Computed values

crystal; space group; case; functional; remark; result
Janus PtSSe; -; sheet, 2 layers; PBE+D3(BJ); -; "average nearest-neighbor distance ⟨d_NN⟩ 2.445 Å; thickness between the outermost atoms 7.412 Å; average spacing between adjacent layers 4.865 Å"
Ru (111) surface; Fm3̄m; 11.0 Å film; WC; doubtful: it includes the strain energy of another functional's geometry; surface formation energy 2.67 J m⁻²